Simulation summary

Within PBEsol, trigonal Cs$_{2}$LiRhF$_{6}$ (P$\bar{3}$m1) (+2% [11$\bar{2}$0] uniaxial strain, lateral dimensions fixed) is found to have an average distance from each atom to its closest neighbor of 2.211 angstrom, a shortest center-to-vertex distance in the Rh coordination polyhedron of 1.981 angstrom and a distance from rhodium to the furthest atom in its first coordination sphere of 1.982 angstrom. Within r2SCAN, rhombohedral GeSb$_{3}$ (R$\bar{3}$m) (keeping the SnSb$_{3}$ lattice) is found to have an average distance from each atom to its closest neighbor of 2.783 angstrom and a mean bond length between the Ge site and its 6 nearest neighbours of 3.152 angstrom. Mg3LuTe4 (Cmmm) was studied in PBEsol, where its volume per atom equals 26.6 Å^3/atom. Pb3Mg2Se2Te3 (Immm) was studied in PBEsol, where its directional harmonic mean hole mass ⟨1/m$_{h}$*⟩⁻¹ equals 0.287 m_e. Within PBEsol, Co2RuNi2Al5 (P4mm) is found to have a formation energy of -0.65 eV per atom. triclinic C$_{18}$H$_{14}$O$_{2}$Se$_{2}$ (P$\bar{1}$) ((010) biaxial strain, ε = -1.5%) was studied in GW (G0W0@HSE06), where its computed E$_{g}$ (direct) equals 2.505 eV. Within HSE06, orthorhombic MnRhNiZn (Pmmm) is found to have a net magnetic moment μ of 1.23 Bohr magnetons per atom. triclinic selenium monosulfide (P1) was studied in r2SCAN+D3(BJ) (remark: doubtful: it relaxed to a cell whose proportions differ from the given one's by over 8%), where its effective mass of electrons equals 0.95 m_e.